First-principles data

DFT (r2SCAN) predicts that CdNa2GeO4 (I-42m, tetragonal) has a bulk modulus of 80 GPa.